First-principles data

compound	theory	remark	result	lab value
HfGe2(010)/Cu(111) stack, coincidence cell 4	r2SCAN+rVV10	-	separation work 2.74 J m⁻²; shortest film–substrate distance 2.47 angstrom; contact potential difference Φ(HfGe2) − Φ(Cu) -0.481 eV	-
CsAu(110)/hexagonal MoTe2(0001) heterojunction, coincidence cell 2	r2SCAN+rVV10 with HSE06 band edges	-	barrier height for holes going from CsAu to MoTe2 0.767 eV; barrier height for electrons going from MoTe2 to CsAu 0.629 eV	-
AgI(110)/Si(110) heterojunction	r2SCAN+rVV10 with HSE06 band edges	-	barrier height for holes going from AgI to Si -0.180 eV; barrier height for electrons going from Si to AgI 0.980 eV	-
Fm-3m NdSe(100) on P21/c Pb2O3(10-1)	r2SCAN+rVV10	-	shortest film–substrate distance 2.13 angstrom; interfacial dipole -1.77 eV	-
Fm-3m NiSi2(111) on Pbcn AlTaO4(010)	r2SCAN+rVV10	-	shortest film–substrate distance 1.80 angstrom; interfacial dipole 1.68 eV	-
Ti(0001)/anti-rutile-structured Ti2N(101)	r2SCAN+rVV10	-	ideal work of separation (W_sep) 4.03 J m⁻²; interfacial work of adhesion (bounded above by 2γ of the metal) 4.03 J m⁻²; wetting angle 47.4 °; interface distance d_int 1.65 angstrom	-
film of Au on CdTe(110)	r2SCAN with HSE06 band edges	this method failed a lab check: a barrier's change between two contacts on one III–V crystal; this method failed a lab check: a barrier's change between two nitrides or other such compounds on Si or Ge	Schottky barrier to the conduction band 0.315 eV; Schottky barrier to the valence band 0.928 eV	Au on CdTe: Schottky barrier for electrons 0.71 eV (300 K), Schottky barrier for holes 0.73 eV (p-type)
BaAgP(10-10)/TiO2(100) [P42/mnm] stack	r2SCAN+rVV10	-	separation work 0.565 J m⁻²; shortest film–substrate distance 2.14 angstrom; interfacial dipole -1.57 eV	-